First-principles data

We ran PET-OMat-S (machine-learned potential) on Mg2AsH in R-3m and found that its formation enthalpy is -0.2 eV/atom. When cubic MnCo2 in Fd-3m, #227 is calculated with HSE06, the magnetic moment is 2.6 Bohr magnetons per atom.